Simulation summary

| formula | symmetry | functional | result |
|---|---|---|---|
| NaB₃O₅ (sodium triborate) | No. 14 | r2SCAN+rVV10 | atomic volume 9.7 Å³/atom |
| VAl₃O₆ | No. 148 | r2SCAN+U | G 137 GPa; Young's modulus of elasticity 346 GPa |
| HoSBr | No. 59 | r2SCAN+rVV10 | G 19 GPa; Young's modulus of elasticity 45 GPa |
| Mg(OH)Cl | P21/m | rev-vdW-DF2 | calculated band gap 4.82 eV |